compound; system; method; remark; result
Ni_n cluster (n = 4) adsorbed on a 1T-phase PtSe2 monolayer; most stable flat-lying geometry; r2SCAN+rVV10; -; "closest Ni···Ni contact within the cluster 2.46 Å; shortest bond length to surface Se 2.20 Å; net Bader charge of the cluster 0.94 e; cluster-projected net spin moment, Hirshfeld scheme 0.0 μB; adhesion energy relative to the free cluster frozen in its supported geometry (positive = bound) 6.30 eV"
transformation of H2O2 plus Ge(OH)(OGeOH) into Ge(OH)(OOH) plus Ge(OH)2 under aqueous conditions; undissociated species, c = 1 mol/L, pure H2O as implicit solvent only; DLPNO-CCSD(T)/CBS//B3LYP-D4 plus ωB97M-V/SMD solvation; checked against only a few measurements; reaction Gibbs energy ΔrG at 25 °C 5.9 kJ mol⁻¹
α-quartz SiO2; pair made of a Li interstitial and a substitutional Mg impurity at the Si site, ground-state structure at each charge state q; r2SCAN; not checked against measurements; "min eig(Pij), elastic dipole tensor, q = -1, EF − E_VBM = 0 (positive for expansion) 2.4 eV; elastic dipole tensor, middle principal component, q = -1, EF at VBM, positive if the defect expands the lattice 2.6 eV; elastic dipole tensor, max. principal value (q = -1, EF at VBM, > 0 for expansion) 11.1 eV"
rearranged form of fluorinated wurtzite ZnO(10-10), with F; recoil ejection of F from the surface, kick 25° from the outward normal at a random open azimuth to the F atom, which has 2 F-Zn bonds to the surface and is outermost, 1.34 nm² cell at 0 K, one trajectory after a recoil of 6.659 eV; r2SCAN molecular dynamics; -; "mag. moment on the F (atomic spheres, 7.88 fs) 0.00 μB; mag. moment on the F (atomic spheres, 15.56 fs) 0.00 μB; mag. moment on the F (atomic spheres, 26.23 fs) 0.00 μB; mag. moment on the F (atomic spheres, 39.03 fs) 0.35 μB; mag. moment on the F (atomic spheres, 53.66 fs) 0.46 μB; mag. moment on the F (atomic spheres, 71.94 fs) 0.54 μB"